According to r2SCAN meta-GGA, Bi5Sb3O14 (P-1) has an average distance from Sb to its 3 nearest neighbors of 1.999 Å.

According to rev-vdW-DF2, Sb3AsTe3 (Pm) has an average distance from Sb to its 3 nearest neighbors of 2.967 Å and an average distance from As to its 3 nearest neighbors of 2.815 Å.

At the HSE06 hybrid DFT level, Cs4Sb2O5 (Cm) shows an average distance from Sb to its 3 nearest neighbors of 1.946 Å.